First-principles data

DFT (r2SCAN) predicts that intermetallic ScZrNi2Al4 in Amm2 has an unscreened intraband plasma energy of 3.32 eV, a lowest of the three principal unscreened plasma energies of 1.66 eV, a lowest plasmon excitation energy of 16.17 eV, a solar absorptance of an opaque sample of 45 %, a daylight transmittance of a 10 nm film of 24 % and a hyperbolic spectral bandwidth Δ(ħω) of 0.01 eV.
DFT (r2SCAN) predicts that intermetallic MgCuAu2 in Fm-3m has an unscreened intraband plasma energy of 8.72 eV, a localized surface plasmon resonance quality factor −ε_1/ε_2 at 633 nm of 2.2, a solar absorptance of an opaque sample of 17 %, a daylight transmittance of a 10 nm film of 37 % and an average interband ε₂ between 800 and 2500 nm of 20.
DFT (r2SCAN) gives intermetallic Pd2AuZn in Fm-3m an unscreened intraband plasma energy of 5.74 eV, a localized surface plasmon resonance quality factor −ε_1/ε_2 at 633 nm of 0.37, a solar absorptance of an opaque sample of 36 %, a daylight transmittance of a 10 nm film of 27 % and an average interband ε₂ between 800 and 2500 nm of 28.
DFT (r2SCAN) predicts that intermetallic LaPdGa4 in Cmcm has an unscreened intraband plasma energy of 4.52 eV, a lowest of the three principal unscreened plasma energies of 3.72 eV, a lowest plasmon excitation energy of 13.70 eV, a localized surface plasmon resonance quality factor −ε_1/ε_2 at 633 nm of 0.46, a solar absorptance of an opaque sample of 33 % and a daylight transmittance of a 10 nm film of 19 %.
DFT (r2SCAN) predicts that intermetallic HfCuZn2 in Cmcm has an unscreened intraband plasma energy of 4.30 eV, a lowest of the three principal unscreened plasma energies of 3.64 eV, a lowest plasmon excitation energy of 14.37 eV, a localized surface plasmon resonance quality factor −ε_1/ε_2 at 633 nm of 0.05, a solar absorptance of an opaque sample of 41 % and a daylight transmittance of a 10 nm film of 22 %.
DFT (r2SCAN) predicts that intermetallic MgZrPd2Zn2 in P-3m1 has an unscreened intraband plasma energy of 5.12 eV, a lowest of the three principal unscreened plasma energies of 4.53 eV, a lowest plasmon excitation energy of 13.57 eV, a localized surface plasmon resonance quality factor −ε_1/ε_2 at 633 nm of 0.31, a solar absorptance of an opaque sample of 36 % and a daylight transmittance of a 10 nm film of 31 %.
DFT (r2SCAN) predicts that magnesium ruthenium germanide (MgRuGe) in Pnma has an unscreened intraband plasma energy of 2.83 eV, a lowest of the three principal unscreened plasma energies of 2.70 eV, a lowest plasmon excitation energy of 18.60 eV, a localized surface plasmon resonance quality factor −ε_1/ε_2 at 633 nm of 0.11, a solar absorptance of an opaque sample of 46 % and a daylight transmittance of a 10 nm film of 30 %.
DFT (r2SCAN) gives intermetallic ZrNi4Ag in F-43m an unscreened intraband plasma energy of 3.63 eV, a lowest plasmon excitation energy of 8.65 eV, a localized surface plasmon resonance quality factor −ε_1/ε_2 at 633 nm of 0.54, a solar absorptance of an opaque sample of 37 %, a daylight transmittance of a 10 nm film of 25 % and an average interband ε₂ between 800 and 2500 nm of 57.
DFT (r2SCAN) gives intermetallic Ca2RhZn6 in P-3m1 an unscreened intraband plasma energy of 4.71 eV, a lowest plasmon excitation energy of 11.64 eV, a localized surface plasmon resonance quality factor −ε_1/ε_2 at 633 nm of 0.71, a solar absorptance of an opaque sample of 29 %, a daylight transmittance of a 10 nm film of 25 % and a hyperbolic spectral bandwidth Δ(ħω) of 0.00 eV.
DFT (r2SCAN) gives indium titanium sulfide (InTi4S8) in R-3m an unscreened intraband plasma energy of 1.96 eV, a lowest of the three principal unscreened plasma energies of 0.98 eV, a lowest plasmon excitation energy of 7.44 eV, a solar absorptance of an opaque sample of 63 %, a daylight transmittance of a 10 nm film of 44 % and a hyperbolic spectral bandwidth Δ(ħω) of 0.05 eV.
DFT (r2SCAN) predicts that LaIrSi in P63/mmc has an unscreened intraband plasma energy of 4.30 eV, a lowest of the three principal unscreened plasma energies of 3.44 eV, a lowest plasmon excitation energy of 14.76 eV, a localized surface plasmon resonance quality factor −ε_1/ε_2 at 633 nm of 0.01, a solar absorptance of an opaque sample of 42 % and a daylight transmittance of a 10 nm film of 34 %.
DFT (r2SCAN) predicts that intermetallic Ca6Ni2Sn in Immm has an unscreened intraband plasma energy of 1.92 eV, a lowest of the three principal unscreened plasma energies of 1.44 eV, a lowest plasmon excitation energy of 10.51 eV, a localized surface plasmon resonance quality factor −ε_1/ε_2 at 633 nm of 0.08, a solar absorptance of an opaque sample of 47 % and a daylight transmittance of a 10 nm film of 33 %.
DFT (r2SCAN) predicts that intermetallic CaY2Ag in P4mm has an unscreened intraband plasma energy of 2.67 eV, a lowest of the three principal unscreened plasma energies of 1.34 eV, a lowest plasmon excitation energy of 11.05 eV, a localized surface plasmon resonance quality factor −ε_1/ε_2 at 633 nm of 0.29, a solar absorptance of an opaque sample of 43 % and a daylight transmittance of a 10 nm film of 34 %.
DFT (r2SCAN) gives intermetallic CaRh3Zn2 in P6/mmm an unscreened intraband plasma energy of 3.85 eV, a lowest of the three principal unscreened plasma energies of 3.70 eV, a lowest plasmon excitation energy of 12.05 eV, a localized surface plasmon resonance quality factor −ε_1/ε_2 at 633 nm of 0.75, a solar absorptance of an opaque sample of 31 % and a daylight transmittance of a 10 nm film of 26 %.
DFT (r2SCAN) predicts that intermetallic La2Cu5Zn12 in R-3m has an unscreened intraband plasma energy of 4.14 eV, a lowest of the three principal unscreened plasma energies of 3.83 eV, a lowest plasmon excitation energy of 12.43 eV, a localized surface plasmon resonance quality factor −ε_1/ε_2 at 633 nm of 0.43, a solar absorptance of an opaque sample of 30 % and a daylight transmittance of a 10 nm film of 23 %.
r²SCAN+rVV10 gives Ca3Cu2 in Cmc21 an unscreened intraband plasma energy of 3.49 eV, a lowest of the three principal unscreened plasma energies of 3.10 eV, a localized surface plasmon resonance quality factor −ε_1/ε_2 at 633 nm of 1.6, a solar absorptance of an opaque sample of 28 %, a daylight transmittance of a 10 nm film of 52 % and an average interband ε₂ between 800 and 2500 nm of 37.
DFT (r2SCAN) predicts that BaSrCa2Ni in P4/mmm has an unscreened intraband plasma energy of 2.94 eV, a lowest plasmon excitation energy of 5.35 eV, a localized surface plasmon resonance quality factor −ε_1/ε_2 at 633 nm of 0.56, a solar absorptance of an opaque sample of 39 %, a daylight transmittance of a 10 nm film of 42 % and a hyperbolic spectral bandwidth Δ(ħω) of 0.00 eV.
DFT (r2SCAN) predicts that Ca3Ru2Ge7 in Cmmm has an unscreened intraband plasma energy of 4.08 eV, a lowest of the three principal unscreened plasma energies of 2.44 eV, a lowest plasmon excitation energy of 15.87 eV, a localized surface plasmon resonance quality factor −ε_1/ε_2 at 633 nm of 0.18, a solar absorptance of an opaque sample of 41 % and a daylight transmittance of a 10 nm film of 33 %.
DFT (r2SCAN) predicts that intermetallic Ca2MgIn2 in P4/mbm has an unscreened intraband plasma energy of 4.64 eV, a lowest of the three principal unscreened plasma energies of 4.00 eV, a lowest plasmon excitation energy of 10.78 eV, a localized surface plasmon resonance quality factor −ε_1/ε_2 at 633 nm of 1.3, a solar absorptance of an opaque sample of 34 % and a daylight transmittance of a 10 nm film of 49 %.
DFT (r2SCAN) gives intermetallic Sc4PdPtCu2 in R-3m an unscreened intraband plasma energy of 5.14 eV, a lowest plasmon excitation energy of 12.62 eV, a localized surface plasmon resonance quality factor −ε_1/ε_2 at 633 nm of 0.68, a solar absorptance of an opaque sample of 39 %, a daylight transmittance of a 10 nm film of 58 % and a hyperbolic spectral bandwidth Δ(ħω) of 0.00 eV.
DFT (r2SCAN) gives intermetallic CaCu6In6 in Immm an unscreened intraband plasma energy of 5.45 eV, a lowest of the three principal unscreened plasma energies of 4.99 eV, a lowest plasmon excitation energy of 12.11 eV, a localized surface plasmon resonance quality factor −ε_1/ε_2 at 633 nm of 0.43, a solar absorptance of an opaque sample of 29 % and a daylight transmittance of a 10 nm film of 17 %.
DFT (r2SCAN) predicts that intermetallic Ti3Ni2Rh in P4/mmm has an unscreened intraband plasma energy of 3.99 eV, a lowest of the three principal unscreened plasma energies of 1.82 eV, a lowest plasmon excitation energy of 13.72 eV, a solar absorptance of an opaque sample of 43 %, a daylight transmittance of a 10 nm film of 35 % and a hyperbolic spectral bandwidth Δ(ħω) of 0.00 eV.
DFT (r2SCAN) predicts that intermetallic Nb2Rh3Pd3 in Pmmm has an unscreened intraband plasma energy of 3.69 eV, a lowest of the three principal unscreened plasma energies of 3.38 eV, a lowest plasmon excitation energy of 9.20 eV, a solar absorptance of an opaque sample of 37 %, a daylight transmittance of a 10 nm film of 9 % and a hyperbolic spectral bandwidth Δ(ħω) of 0.00 eV.
DFT (r2SCAN) gives Sc2Pt2Zn in P4/mbm an unscreened intraband plasma energy of 4.37 eV, a lowest of the three principal unscreened plasma energies of 3.61 eV, a lowest plasmon excitation energy of 12.04 eV, a localized surface plasmon resonance quality factor −ε_1/ε_2 at 633 nm of 0.23, a solar absorptance of an opaque sample of 37 % and a daylight transmittance of a 10 nm film of 28 %.
DFT (r2SCAN) predicts that intermetallic Y2Pt3GaSn4 in P-4m2 has an unscreened intraband plasma energy of 4.02 eV, a lowest of the three principal unscreened plasma energies of 2.36 eV, a lowest plasmon excitation energy of 14.26 eV, a solar absorptance of an opaque sample of 45 %, a daylight transmittance of a 10 nm film of 22 % and a hyperbolic spectral bandwidth Δ(ħω) of 0.00 eV.
DFT (r2SCAN) predicts that intermetallic TiPd6Au2 in C2/m has an unscreened intraband plasma energy of 3.55 eV, a lowest of the three principal unscreened plasma energies of 2.94 eV, a localized surface plasmon resonance quality factor −ε_1/ε_2 at 633 nm of 0.28, a solar absorptance of an opaque sample of 33 %, a daylight transmittance of a 10 nm film of 16 % and a hyperbolic spectral bandwidth Δ(ħω) of 0.00 eV.
r²SCAN+rVV10 predicts that La8P3OS4 in R-3m has an unscreened intraband plasma energy of 3.56 eV, a lowest of the three principal unscreened plasma energies of 3.35 eV, a lowest plasmon excitation energy of 1.77 eV, a width Δ(ħω) of the transparency band above the plasmon of 0.13 eV, a solar absorptance of an opaque sample of 52 % and a daylight transmittance of a 10 nm film of 80 %.
DFT (r2SCAN) gives YPtZn in Cmcm an unscreened intraband plasma energy of 5.01 eV, a lowest of the three principal unscreened plasma energies of 3.86 eV, a lowest plasmon excitation energy of 12.56 eV, a localized surface plasmon resonance quality factor −ε_1/ε_2 at 633 nm of 0.42, a solar absorptance of an opaque sample of 40 % and a daylight transmittance of a 10 nm film of 37 %.
DFT (r2SCAN) gives intermetallic La5Mg2Ru3 in I213 an unscreened intraband plasma energy of 1.48 eV, a lowest plasmon excitation energy of 10.93 eV, a solar absorptance of an opaque sample of 42 %, a daylight transmittance of a 10 nm film of 18 % and an average interband ε₂ between 800 and 2500 nm of 39.
DFT (r2SCAN) predicts that intermetallic Y5Cu4Ag in P4/mmm has an unscreened intraband plasma energy of 4.90 eV, a lowest of the three principal unscreened plasma energies of 4.59 eV, a lowest plasmon excitation energy of 11.92 eV, a localized surface plasmon resonance quality factor −ε_1/ε_2 at 633 nm of 0.56, a solar absorptance of an opaque sample of 38 % and a daylight transmittance of a 10 nm film of 51 %.
DFT (r2SCAN) gives intermetallic MgRu2Al3 in P4/mmm an unscreened intraband plasma energy of 4.36 eV, a lowest of the three principal unscreened plasma energies of 3.46 eV, a lowest plasmon excitation energy of 19.52 eV, a solar absorptance of an opaque sample of 50 %, a daylight transmittance of a 10 nm film of 23 % and a hyperbolic spectral bandwidth Δ(ħω) of 0.04 eV.
DFT (r2SCAN) predicts that Ti4WC4N in R-3m has an unscreened intraband plasma energy of 4.85 eV, a lowest of the three principal unscreened plasma energies of 4.75 eV, a lowest plasmon excitation energy of 23.68 eV, a solar absorptance of an opaque sample of 46 %, a daylight transmittance of a 10 nm film of 43 % and a hyperbolic spectral bandwidth Δ(ħω) of 0.00 eV.